r2SCAN with HSE06 band edges run on Cd₄OS₃ (Pmn2₁, orthorhombic), S-on-O antisite, in the growth that favours it most finished: charge-state 0 formation energy (EF at the VB maximum) = 0.10 eV
HSE06 run on ZnAl₁₀O₁₆ (R3m, rhombohedral), Li-on-Zn substitution (remark: further charges may be stable) finished: (+1/0) CTL above the VBM = 0.34 eV, (+1/0) CTL below the CBM = 6.06 eV, (0/-1) CTL above the VBM = 0.70 eV, (0/-1) CTL below the CBM = 5.71 eV
HSE06 run on zinc-blende GaAs (F-43m), O on As's site next to a vacancy of As (remark: the host may rearrange around O_As–v_As(+2); O_As–v_As can rearrange into a lower defect) finished: metastable (+2/+1) CTL above the VBM = 0.48 eV, metastable (+2/+1) CTL below the CBM = 0.87 eV
HSE06 run on ZrSiO4 (I41/amd), N on O's site finished: (+2/+1) CTL above the VBM = 1.16 eV, (+2/+1) CTL below the CBM = 5.29 eV, (+1/0) CTL above the VBM = 1.46 eV, (+1/0) CTL below the CBM = 4.99 eV, (0/-1) CTL above the VBM = 2.47 eV, (0/-1) CTL below the CBM = 3.98 eV
HSE06 run on zinc-blende Si₀.₅Ge₀.₅ (F4̄3m, cubic), complex of a Sn-on-Ge substitution and a F interstitial, an ordered alloy (remark: Sn_Ge–F_i(0) may not be converged) finished: metastable (+1/0) CTL above the VBM = 0.65 eV, metastable (+1/0) CTL below the CBM = 0.45 eV, metastable (0/-1) CTL above the VBM = 0.12 eV, metastable (0/-1) CTL below the CBM = 0.98 eV
HSE06 run on wurtzite GaN (P6₃mc, hexagonal), complex of a Li-on-Ga substitution and a F interstitial (remark: Li_Ga–F_i can rearrange into a lower defect; F_i can rearrange into a lower defect) finished: E_bind (Fermi energy at mid-gap, positive if bound) = 0.79 eV, E_bind (Fermi energy at the conduction band edge, positive if bound) = -0.55 eV
HSE06 run on HfSiO4 (I41/amd), Ti on Hf's site (remark: shallow levels aren't counted) finished: maximum stable charge = 1 e, lowest stable charge state = -2 e
r2SCAN run on (101)-oriented ZrV₂Ga₄ surface (I4/mmm, tetragonal), outermost layer 2 Ga, subsurface V finished: surface energy = 1.6 J/m2
r2SCAN run on (101)-oriented Ag₂GaBS₄ surface (I4̄, tetragonal), outermost layer Ag, subsurface S, from the bulk band edges finished: E_vac − E_VBM = 5.5 eV
r2SCAN+rVV10 with HSE06 band edges run on Na3SmBr6 (R-3), Zr on Sm's site finished: luminescence band width at room temperature for capture of a hole by the defect with charge 0 = 0.45 eV
HSE06 run on diamond (C), substitutional Pd impurity finished: zero-phonon energy for electron capture at a centre of charge +1 = 3.01 eV, Franck–Condon relaxation energy on electron trapping by the +1 charge state = 0.29 eV, avg. phonon energy (e⁻ capture at q = +1) = 82 meV, lower-bound Huang-Rhys factor for capture of an electron by the defect with charge +1 = 3.6, classical nonradiative multiphonon (NMP) barrier for electron capture in charge state +1 = 6.23 eV, peak photon energy emitted if electron capture by the +1 charge state is radiative = 2.71 eV
r2SCAN run on (001)-oriented Na₂SnO₃ surface (C2/c, monoclinic), outermost layer a half layer of Na, subsurface 3 O, from the bulk band edges finished: electron affinity χ = -0.5 eV
r2SCAN+rVV10 run on (010)-oriented orthorhombic SiS₂ surface (Ibam, orthorhombic), outermost layer S, subsurface Si finished: S surface-atom displacement along the outward normal, referenced to the slab center = 0.05 Å
r2SCAN run on TiRu₃O₈ (Immm, orthorhombic), neutral missing O atom, site 4g at 0 0.31 0, O-rich finished: ΔEf without atomic relaxation = 4.09 eV, total moment difference (final − initial) = 0.3 μB
HSE06 run on (100)-oriented half-Heusler ErAuSn surface (F4̄3m, cubic), outermost layer a half layer of Au, subsurface ErSn, from the bulk band edges (remark: 4f levels left out) finished: E_vac − E_VBM = 3.9 eV
r2SCAN+rVV10 run on (001)-oriented Ag₂CdGeTe₂Se₂ surface (C2, monoclinic), outermost layer a half layer of Cd, subsurface Te finished: calculated forbidden gap width at the crystal surface = 0.33 eV
r2SCAN+rVV10 run on Tl2Se3 (C2/c), (11-1) surface, ending in Tl over Tl and Se finished: Tl surface-atom displacement along the outward normal, referenced to the slab center = -0.13 Å
r2SCAN run on (101̄0)-oriented hexagonal GdH₃ surface (P3̄c1, trigonal), outermost layer GdH₃, subsurface H finished: local magnetic moment of the topmost Gd atoms = 6.75 μB
HSE06 run on (101)-oriented AgBiF₄ surface (I4₁/amd, tetragonal), outermost layer a half layer of F, subsurface Ag, from the bulk band edges finished: electron affinity χ = 2.7 eV
HSE06 run on LiC₂O₂ (C2/m, monoclinic), F-on-O substitution, site 4i at 0.19 0 0.13 finished: (+1/0) CTL above the VBM = 2.03 eV, (+1/0) CTL below the CBM = 1.67 eV, (0/-1) CTL above the VBM = 2.45 eV, (0/-1) CTL below the CBM = 1.25 eV
r2SCAN with HSE06 band edges run on AgZn₂AlS₄ (I4̄2m, tetragonal), In-on-Zn substitution, in the growth that favours it most (remark: further charges may be stable) finished: defect formation energy E^f for a mid-gap Fermi level = 0.25 eV
r2SCAN+U run on (101̄1)-oriented Ba₃Mn₂PtO₉ surface (R3̄m, rhombohedral), outermost layer a half layer of BaO, subsurface Ba finished: local magnetic moment of the topmost Mn atoms = 2.51 μB
r2SCAN+rVV10 with HSE06 band edges run on Cu₂CdSnTe₂S₂ (Fmm2, orthorhombic), Sb-on-Sn substitution finished: zero-phonon energy for electron capture at a centre of charge +1 = 0.29 eV, Franck–Condon relaxation energy on electron trapping by the +1 charge state = 0.19 eV, avg. phonon energy (e⁻ capture at q = +1) = 24 meV, lower-bound Huang-Rhys factor for capture of an electron by the defect with charge +1 = 7.7, classical nonradiative multiphonon (NMP) barrier for electron capture in charge state +1 = 0.01 eV
r2SCAN run on monoclinic AlNbO₄ (C2/m, monoclinic), neutral missing O atom, site 4i at 0.36 0 0.3, O-rich finished: defect formation enthalpy ΔHf = 6.0 eV
r2SCAN+rVV10 run on (0001)-oriented MgBr₂ surface (P3̄m1, trigonal), outermost layer Br, subsurface Mg finished: E_cleav = 12.5 meV Å⁻², mean tensile surface stress (τ11 + τ22)/2 = 0.0 N/m
r2SCAN with HSE06 band edges run on ordered CuIn₀.₅Al₀.₅S₂ (I4̄2m, tetragonal), Mg-on-Al substitution, in the growth that favours it most finished: defect formation energy E^f for a mid-gap Fermi level = 0.28 eV
r2SCAN run on anatase TiO2 (I41/amd), Nb on Ti's site next to a vacancy of O finished: E_bind ((Nb_Ti–v_O)[+3] formed from Nb_Ti[+1] + v_O[+2], positive if bound) = -0.39 eV
r2SCAN+rVV10 with HSE06 band edges run on Ba₂CaTe₃ (P3̄m1, trigonal), missing Ba atom finished: number of unpaired electrons (q = -1) = 1, number of unpaired electrons (q = -2) = 0.00
r2SCAN run on (101)-oriented PrRuSn surface (Pnma, orthorhombic), outermost layer Pr, subsurface Sn, Pr and Ru finished: surface energy = 1.0 J/m2
r2SCAN+U run on CaV4O10 (Pmm2), neutral Ca vacancy, Ca-rich finished: total moment difference (final − initial) = 2 μB
r2SCAN run on LuV₀.₅As₀.₅O₄ (I4₁/amd, tetragonal), randomly mixed alloy finished: average vanadium–oxygen nearest-neighbour (NN) separation = 1.71 Å, average arsenic–oxygen nearest-neighbour (NN) separation = 1.69 Å
r2SCAN+rVV10 with HSE06 band edges run on C₂₀H₁₄O₂ (P1̄, triclinic), missing O atom, in equilibrium with the phases into which the crystal would decompose finished: charge-state +2 formation energy (EF at the VB maximum) = 1.45 eV, charge-state +1 formation energy (EF at the VB maximum) = 0.78 eV, charge-state 0 formation energy (EF at the VB maximum) = 1.97 eV